Mn at the Σ11 (113)[1-10] STGB in fcc Cu, taking the place of copper atoms, 3.14 solute atoms per square nanometre
functional: r2SCAN + Landauer transport
remark: this method missed its lab check on pure metals' clean boundaries; what a magnetic solute adds depends strongly on the functional; may not be converged
solute contribution to the specific grain boundary resistance: 0.105 fΩ m²
resistance-area product: 0.170 fΩ m²
average electron reflection coefficient: 16.2 %
Landauer G/A: 0.9516 ×10¹⁵ S/m²

F at the Σ3 (112)[1-10] coherent twin boundary in bcc Mo, interstitial site, solute coverage 8.22 atoms/nm²
functional: r2SCAN + Landauer transport
remark: this method missed its lab check on pure metals' clean boundaries; the solute changed the boundary's structure; may not be converged
solute contribution to the specific grain boundary resistance: 0.853 fΩ m²
resistance-area product: 1.51 fΩ m²
average electron reflection coefficient: 64.3 %
Landauer G/A: 0.4273 ×10¹⁵ S/m²

interstitial O at the asymmetric 52.2° grain boundary (3 -4 0)/(2 -11 10) (Σ75) in fcc Rh, site ranked 3 of 164 from the most stable by a learned potential, 0.92 solute atoms per nm²
functional: LAK + Landauer transport
remark: the same calculation in r2SCAN missed its lab check on pure metals' clean boundaries
solute contribution to the specific grain boundary resistance: 0.006 fΩ m²
resistance-area product: 0.409 fΩ m²
mean electron reflectivity seen from the (3 -4 0) grain: 49.1 %
mean electron reflectivity seen from the (2 -11 10) grain: 48.7 %
Landauer G/A: 1.196 ×10¹⁵ S/m²

Cu at the Σ3 (111)[1-10] symmetric tilt grain boundary (coherent twin) in fcc Ir, substituting for Ir, 1.3 solute atoms per nm²
functional: PBEsol with spin–orbit coupling + Landauer transport
remark: the same calculation in r2SCAN missed its lab check on pure metals' clean boundaries; may not be converged
solute contribution to the specific grain boundary resistance: 0.096 fΩ m²
resistance-area product: 0.234 fΩ m²
average electron reflection coefficient: 29.8 %
Landauer G/A: 1.273 ×10¹⁵ S/m²

S substituting for Ni at the Σ3 (112)[1-10] symmetric tilt grain boundary in CsCl-type NiAl, 2.49 solute atoms per nm²
functional: LAK + Landauer transport
remark: the same calculation in r2SCAN missed its lab check on pure metals' clean boundaries; may not be converged
solute contribution to the specific grain boundary resistance: 0.532 fΩ m²
resistance-area product: 0.838 fΩ m²
average electron reflection coefficient: 46.7 %
Landauer G/A: 0.5569 ×10¹⁵ S/m²

NiSi (MnP-type) (111) twin GB with C interstitials, boundary loaded with 0.88 solute atoms per nm²
functional: PBEsol + Landauer transport
remark: the same calculation in r2SCAN missed its lab check on pure metals' clean boundaries; may not be converged
solute contribution to the specific grain boundary resistance: -0.040 fΩ m²
resistance-area product: 1.43 fΩ m²
average electron reflection coefficient: 47.1 %
Landauer G/A: 0.3289 ×10¹⁵ S/m²

Sn substituting for Si at the Σ11 (113)[1-10] symmetric tilt grain boundary in fluorite CoSi2, 1.07 solute atoms per nm²
functional: LAK + Landauer transport
remark: the same calculation in r2SCAN missed its lab check on pure metals' clean boundaries; may not be converged
solute contribution to the specific grain boundary resistance: -0.030 fΩ m²
resistance-area product: 2.03 fΩ m²
average electron reflection coefficient: 61.7 %
Landauer G/A: 0.3042 ×10¹⁵ S/m²

Co solute at the Σ7(0001) twist GB in hcp Ru, taking the place of ruthenium atoms, 2.26 solute atoms per square nanometre
functional: LDA + Landauer transport
remark: the same calculation in r2SCAN missed its lab check on pure metals' clean boundaries; what a magnetic solute adds depends strongly on the functional; the functionals differ on the solute's moment; may not be converged; its magnetic state is unsure
solute contribution to the specific grain boundary resistance: -0.013 fΩ m²
resistance-area product: 0.609 fΩ m²
average electron reflection coefficient: 50.6 %
Landauer G/A: 0.8309 ×10¹⁵ S/m²

Ag substituting for Al at the Σ3 (112)[1-10] symmetric tilt grain boundary in CsCl-type RuAl, boundary loaded with 1.15 solute atoms per nm²
functional: r2SCAN + Landauer transport
remark: this method missed its lab check on pure metals' clean boundaries; a lower, rearranged form isn't counted; may not be converged
solute contribution to the specific grain boundary resistance: 0.085 fΩ m²
resistance-area product: 0.741 fΩ m²
average electron reflection coefficient: 50.2 %
Landauer G/A: 0.6776 ×10¹⁵ S/m²

interstitial F at the Σ11 (113)[1-10] symmetric tilt grain boundary in L12 Al3Sc, boundary loaded with 1.81 solute atoms per nm²
functional: PBEsol + Landauer transport
remark: the same calculation in r2SCAN missed its lab check on pure metals' clean boundaries; may not be converged
solute contribution to the specific grain boundary resistance: -0.24 fΩ m²
resistance-area product: 1.47 fΩ m²
average electron reflection coefficient: 45.9 %
Landauer G/A: 0.3116 ×10¹⁵ S/m²